Calculated properties

## low-cristobalite SiO2(101) (single-silanol coverage: 4.9 nm⁻²), band of the Si-O stretch of O bonded to Hf and Si (mixed with the Hf-O stretch of O bonded to Hf and Si; one mode per cell) at the reacting site after the step O-HfCl3* + H2O → O-HfCl2(OH)* + HCl (earlier: HfCl4 binds at O-H and loses Cl as HCl), cell area 1.6 nm²
rev-vdW-DF2 results
remark: not checked against measurements; the product may have lower forms
infrared intensity per cell for polarization perpendicular to the surface: 190 km/mol

## H/Si(001)-(2×1) (fully covered apart from the reacting sites), band of the Ge-Si stretch of SiH3 bonded to Ge (mixed with the motion of the slab's own bonds; one mode per cell) at the reacting site after the step SiH3Cl(g) → SiH3* + Cl* (at the two atoms of one dimer (bare Ge and bare Ge)), cell area 2.4 nm²
rev-vdW-DF2 results
remark: not checked against measurements; the product may have lower forms
infrared intensity per cell for polarization perpendicular to the surface: 0.1 km/mol

## β-Si3N4(0001) with 6.0 NH2 and 6.0 NH per nm², band of the N-H stretch of NH bonded to two Si (one mode per cell) at the reacting site before the step N-HfCl3* + NH3 → N-HfCl2(NH2)* + HCl (earlier: HfCl4 binds at N-H and loses Cl as HCl), 1.5 nm² cell
rev-vdW-DF2 results
remark: not checked against measurements
infrared intensity per cell for polarization perpendicular to the surface: 13 km/mol